Calculated properties

Task: estimate the LDA result for the neutral Sc vacancy in ScPdNi4 (No. 216) (24-atom supercell, referenced to the pure elements) (remark: doubtful: it includes the strain energy of another functional's geometry).
Answer: formation energy 5.68 eV

Task: estimate the HSE06 result for Si substituting for Ga in Ga2Te3 (I41md) (1 in 12).
Answer: calculated maximum bandgap in the neighbourhood of the Fermi energy 1.039 eV and calculated electronic gap between occupied and empty levels 0.000 eV
As measured, undoped Ga2Te3 (sphalerite, F-43m) has a band gap of 1.35 eV (298 K).

Task: estimate the HSE06 result for neutral interstitial Sn in Ti6Sn2O (No. 164) (27-atom supercell, referenced to the pure elements) (remark: doubtful: it includes the strain energy of another functional's geometry).
Answer: formation energy 4.55 eV

Task: estimate the PBEsol result for the neutral In vacancy (site 3 of 8) in ordered InP0.375As0.625 (No. 160) (48-site supercell) (remark: doubtful).
Answer: total magnetization of the cell 0.995 μB

Task: estimate the GAM result for Mg substituting for In (site 2 of 2) in In3Te4 (R-3m) (1 in 12) (remark: doubtful: it includes the strain energy of another functional's geometry).
Answer: substitutional energy -0.39 eV

Task: estimate the PBEsol result for Cs2RbAg3As2 (No. 166).
Answer: electron effective mass 0.44 m0

Q: What does r2SCAN give for TaCuGe (No. 62)?
A: The DOS near EF (about ±0.4 eV) is 0.209 states/eV per atom.

Task: estimate the TM result for neutral interstitial Sn in NbSnPt2S8 (No. 12) (24-site supercell) (remark: doubtful: the average over energy may be far from the value at the Fermi level itself, and can even change the other way).
Answer: DOS near EF (about ±0.4 eV) 0.345 states/eV per atom

Q: What does PBEsol give for the WPt5 (10-10) surface (No. 155) (5.5 Å slab)?
A: The DOS near EF (about ±0.2 eV) is 0.884 states/eV per atom.

Q: What does BEEF-vdW give for the (010) surface of TiTaMo3 (Fmm2) (9.1 Å film) (remark: doubtful: it includes the strain energy of another functional's geometry)?
A: The surface energy γ is 2.54 J m-2.

Q: What does SevenNet-0 (machine-learned potential) give for ordered Hf2Ta0.5Nb0.5Se3Te3 (No. 1) (remark: doubtful: it includes the strain energy of another functional's geometry)?
A: The formation enthalpy is -0.93 eV atom⁻¹.

Q: What does PBEsol give for a (100) thin film of LaZnGa3 (≈9 Å thick, Ga → Al substitution at the outermost Ga sites)?
A: The average nearest-neighbor distance ⟨dNN⟩ is 2.689 angstrom, the vertical distance between the top and bottom atoms is 6.875 angstrom and the first-neighbor distance from a substitutional site to the film's host atoms is 2.568 angstrom.